First-principles data

Q: What does r2SCAN+rVV10 give for Te(tBu)2 adsorbed on α-cristobalite SiO2(101) with 4.9 single silanols per nm² (not dissociated, surface concentration 0.61E14 cm-2)?
A: The shortest non-bonded adsorbate Te to surface H distance is 2.56 Å and the largest change in d(Te–C) from the free to the adsorbed molecule is 0.014 Å.